r²SCAN+rVV10 run on CuHgInTe3 in C222 finished: shear modulus = 18 GPa, Young modulus = 48 GPa